{"compound": "amorphous Ta2O5 surface bearing 4.7 OH groups per nm²", "system": "reaction O-[C4H12NSi]* + MoO2Cl2 → O-MoO2Cl* + [C4H12NSi]Cl at a full inhibitor layer of bis(dimethylamino)dimethylsilane (bound by SiMe2(NMe2)2 + H* → SiC4H12N* + C2H7N; 3.1 per nm²), less one molecule per cell,, A = 1.27 nm², P = 10 Pa", "method": "transition-state theory on r2SCAN+rVV10", "remark": "not checked against measurements; one patch of a glass that a learned potential made; the slab has a lower form; with estimated vibrations", "log₁₀ of the Arrhenius prefactor for the surface reaction starting from the adsorbed state, in s⁻¹, at 400 °C": 11.8, "log10 of the surface reaction rate constant relative to the adsorbed state, k in s⁻¹, T = 400 °C": 1.9}
{"compound": "MoO(HCl)(NH2)/β-Mo2N(001) (mixed Mo/N termination)", "method": "RPBE//rev-vdW-DF2", "remark": "the same calculation in rev-vdW-DF2 missed its lab check; some starts fell apart, so it may be short-lived", "reaction energy of formation from solid molybdenum and the gases HCl, NH3, H2O and H2 [eV]": -0.18}
{"compound": "InGaZnO4 (amorphous)", "system": "O atom (bonded to 2 In, 1 Ga and 1 Zn; 2.03 Å from the defect) at an O vacancy holding two H (charge +2; as one H on metal and a hydroxyl; the missing O was bonded to 2 Ga and 1 Zn; nearest metals Ga at 2.0 Å, Zn at 2.1 Å, Ga at 2.5 Å, Ga at 3.1 Å and In at 3.4 Å)", "method": "HSE06 on r2SCAN geometries", "remark": "such values missed their lab check; a learned potential made the glass; the sign means little, as η is near 1", "NQCC C_Q for ¹⁷O [MHz]": -2.31}
{"compound": "zinc blende AlN with Li on 4.17% of the cation sites and Ti on 8.33% of the cation sites", "system": "stress-free, one quasi-random Al42Ti4Li2N48 cell", "method": "r²SCAN", "remark": "not checked against measurements", "a lattice parameter [angstrom]": 4.398}
{"compound": "Ta(NMe2)5 adsorbed on Ru(0001), with a full layer of H in fcc hollows", "system": "coverage 0.99 per nm², reacted: TaC10H31N5 (with H from the surface, unbound)", "method": "vdW-DF2", "remark": "not checked against measurements; other products may be lower", "E_ads for reactive adsorption from the gas phase (negative if exothermic) [eV]": -1.16}
{"compound": "gas-phase dissociative ionization e⁻ + B(allyl)Cl2 → BCl2⁺ + allyl + 2 e⁻", "method": "PBE0-D3(BJ)//ωB97X-D3(BJ)", "remark": "not checked against measurements", "thermochemical threshold at 0 K [eV]": 11.08}
{"compound": "gas-phase dissociative ionization e⁻ + AlH(SiMe3) → Al(SiMe3)⁺ + H + 2 e⁻", "method": "B2GP-PLYP-D3(BJ)//ωB97X-D3(BJ)", "remark": "not checked against measurements", "thermochemical threshold at 0 K [eV]": 8.72}
{"compound": "antipolar orthorhombic (Pbca) ZrO2 where Sn occupies 3.12% of the cation sites and uncompensated vacancies occupy 1.56% of the O sites", "system": "σ = 0, single SQS configuration, Zr31SnO63", "method": "r²SCAN", "remark": "not checked against measurements", "ΔE relative to the polar Pca2_1 phase [meV per formula unit]": -4.3}
{"compound": "(2×1) Si(100) with F on every dimer atom, one each", "system": "etch step F2(g) → F (on a further Si and a further Si) + F (on a further Si), with the surface's Si-Si parted (the first reaction of F2 near the Si-Si back bond of (*Si)SiF3; once the site has reacted with 2 F2; Ge in place of one of the site's Si neighbours), cell area 1.18 nm²", "method": "RPBE//r2SCAN+rVV10", "remark": "not checked against measurements", "adsorption energy before reaction (negative if bound) [eV]": 0.12}
{"compound": "tetragonal ZrO2 (P42/nmc)", "system": "+3% biaxial strain relative to the polar phase's (101) plane, lowest-energy orientation for this phase", "method": "r2SCAN+rVV10", "remark": "the tetragonal cell is distorted, and is tetragonal only on average", "cell volume per cation [Å3]": 34.51, "average biaxial film stress σ_f (compressive negative) [GPa]": 3.7}
{"compound": "O-vacancy defect with NH added, near the a-Al2O3/a-InGaZnO4 heterointerface", "system": "at a depth of 0.6 Å in amorphous Al2O3 from interface 1", "method": "HSE", "remark": "one site in one model; shallow levels aren't counted; the passivant doesn't stay bonded at the defect", "preferred charge state for a Fermi level at the valence band top of amorphous InGaZnO4 [e]": 2, "stable defect charge for the Fermi level at the bottom of the conduction band of amorphous InGaZnO4 [e]": 0.00}
{"compound": "amorphous Si3N4 with 4.3 NH2 and 4.3 NH per 100 Å² of surface", "system": "reaction [C5HF6O2]* + RuO4 → [C5HF6O2]O2RuO2* at a full inhibitor layer of hexafluoroacetylacetone (enol) (bound by Hhfac + NH2* → C5HO2F6* + NH3; 1.7 per nm²), A = 1.16 nm², P = 10 Pa", "method": "transition-state theory on HSE06-D3(BJ)//r2SCAN+rVV10", "remark": "not checked against measurements; its edge-sharing tetrahedra may be unusually reactive; one patch of a glass that a learned potential made; the slab has a lower form; with estimated vibrations", "E_a(from adsorbed state, 250 °C) in the Arrhenius rate law [eV]": 0.41, "log10 of the surface reaction rate constant relative to the adsorbed state, k in s⁻¹, T = 250 °C": 7.9, "log10 of the forward rate per site in s⁻¹ at 250 °C, ignoring the reverse reaction": -0.8}
{"compound": "Ruddlesden-Popper Sr4Ti3O10 supercell (2 f.u.) in which Sn replaces 1 of the Ti atoms", "system": "stress-free, space group C2/m, the ideal Ruddlesden-Popper cell's axes a ≤ b, single domain at 0 K and fixed strain", "method": "r2SCAN+rVV10 with PBEsol's Born charges and ε∞", "remark": "this method missed its lab check", "mean static relative permittivity": 91.6, "static k-value in the a direction": 118, "static permittivity ε_b": 118, "static k value in the c direction": 39.3}
{"compound": "dissociative electron attachment to gas-phase RhCl2(OH) yielding Cl⁻ and RhCl(OH)", "method": "B2GP-PLYP-D3(BJ)//ωB97X-D3(BJ)", "remark": "not checked against measurements; a ground state's spin is unsure", "thermochemical threshold at 0 K [eV]": -1.06}
{"compound": "m-HfO2", "system": "C(O) defect, O site with 3 Hf ligands, mean bond length 2.08 Å, net spin moment 1 μB when the charge is +5 and 0 μB when it is +4", "method": "HSE", "remark": "it has rearranged away from the named sites; one charge is never the lowest (negative U); one vibration describes it poorly; such values missed their lab check", "effective harmonic phonon energy of the q = +5 potential energy curve in the +5/+4 configuration coordinate diagram [meV]": 38, "HR factor, q = +4, starting at the q = +5 geometry": 67, "effective harmonic phonon energy of the q = +4 potential energy curve in the +5/+4 configuration coordinate diagram [meV]": 42}
{"compound": "gas-phase reaction AsH2Ph → AsH + C6H6", "method": "PBE0-D3(BJ)", "remark": "not checked against measurements; the products need a change of spin", "single-step enthalpy barrier at 298 K [kJ mol⁻¹]": 184.1, "one-step entropy change on activation at 298 K and 1 bar [J/(mol K)]": 2}